CrCo₂PtN [P4/mmm] | SevenNet-l3i5 (machine-learned potential) | lowest optical-branch frequency at the BZ center (negative for an imaginary mode): -35.23 1/cm
PbBiSe₂F [P4/nmm] | SevenNet-l3i5 (machine-learned potential) | lowest optical-branch frequency at the BZ center (negative for an imaginary mode): 19.91 1/cm
InPb₂ [I4/mmm] | DFT-PBEsol | lowest optical-branch frequency at the BZ center (negative for an imaginary mode): 28.31 1/cm
LuAgSe₂ [P4̄2₁m] | PET-OMat-S+D3(BJ) (machine-learned potential) | lowest optical-branch frequency at the BZ center (negative for an imaginary mode): 45.50 1/cm
Sn₄PbSiN₂ [P2/m] | hybrid DFT (HSE06) | lowest optical-branch frequency at the BZ center (negative for an imaginary mode): -261.4 1/cm
Re₆IrCo [P4/mmm] | MACE-MPA-0 (machine-learned potential) | lowest optical-branch frequency at the BZ center (negative for an imaginary mode): 85.28 1/cm
C3H5AuFN [P21/m] | SevenNet-l3i5+D3(BJ) (machine-learned potential) | lowest optical-branch frequency at the BZ center (negative for an imaginary mode): 37.75 1/cm
ZrTiMoPd [P4mm] | PET-OMat-S (machine-learned potential) | lowest optical-branch frequency at the BZ center (negative for an imaginary mode): 112.2 1/cm
MgZnSe2 [R3m] | DFT-PBEsol | lowest optical-branch frequency at the BZ center (negative for an imaginary mode): 37.84 1/cm
BiSb₃P₄Se₄ [P1] | r2SCAN+D3(BJ) | lowest optical-branch frequency at the BZ center (negative for an imaginary mode): 29.13 1/cm
ordered In₀.₄Al₀.₆P₀.₈Sb₀.₂ [Cm] | PET-MAD-S 1.6 (machine-learned potential) | lowest optical-branch frequency at the BZ center (negative for an imaginary mode): 56.73 1/cm
La₄AsP₂Se [P2/m] | DFT-PBEsol | lowest optical-branch frequency at the BZ center (negative for an imaginary mode): 84.25 1/cm
SrHfP₂O₈ [P3̄] | MACE-MPA-0 (machine-learned potential) | lowest optical-branch frequency at the BZ center (negative for an imaginary mode): -68.09 1/cm
β-InSe, uniaxial strain ∥ [0001]: -1% | PET-MAD-S 1.6+D3(BJ) (machine-learned potential) | lowest optical-branch frequency at the BZ center (negative for an imaginary mode): 18.88 1/cm
Ba₃LaAu₄ [P4/mmm] | PET-OMat-S (machine-learned potential) | lowest optical-branch frequency at the BZ center (negative for an imaginary mode): 17.83 1/cm
VPd₆In [P4/mmm] | hybrid DFT (HSE06) (remark: doubtful: the run may have ended in a false, metastable or unconverged electronic or spin state) | lowest optical-branch frequency at the BZ center (negative for an imaginary mode): -262.0 1/cm
SrNiSb₂O₆ [R3] | PET-OMat-S (machine-learned potential) | lowest optical-branch frequency at the BZ center (negative for an imaginary mode): 123.5 1/cm
In2GaSb3 [C2/m] | PET-OMat-S (machine-learned potential) | lowest optical-branch frequency at the BZ center (negative for an imaginary mode): 14.50 1/cm
C₁₀H₈Br₂Fe [P2₁], under 4 GPa | HSE06+D3(BJ) | lowest optical-branch frequency at the BZ center (negative for an imaginary mode): 48.50 1/cm
KMgAsO₄ [I4̄] | DFT (r2SCAN) | lowest optical-branch frequency at the BZ center (negative for an imaginary mode): 83.53 1/cm
TaRuFeIn [F4̄3m] | MACE-MPA-0 (machine-learned potential) | lowest optical-branch frequency at the BZ center (negative for an imaginary mode): 153.2 1/cm
InAlNSb [Pmc21] | PET-OMAD-S (machine-learned potential) | lowest optical-branch frequency at the BZ center (negative for an imaginary mode): -77.58 1/cm
YbMnIn₅ [P4/mmm] | MACE-MPA-0 (machine-learned potential) | lowest optical-branch frequency at the BZ center (negative for an imaginary mode): 58.39 1/cm
Pb4Si7C [Pm] | PET-OMAD-S (machine-learned potential) | lowest optical-branch frequency at the BZ center (negative for an imaginary mode): 15.79 1/cm